First-principles data

Task: estimate the ωB97M-V/SMD//B3LYP-D4 result for the second transition state in the aqueous oxidation of the Si-Sn bond of SiH3-SnH3 (a cluster model of SiGeSn) by peracetic acid (3 further explicit waters, etchant at 1 mol/L, multistep oxidation; at this point: Sn-O forms, Si-Sn breaks, O-O breaks and H transfer).
Answer: Wiberg bond index of the Si–Sn bond to the leaving group 0.79, IAO atomic charge at the Si centre 0.57 e and IAO partial charge of the leaving tin atom 0.40 e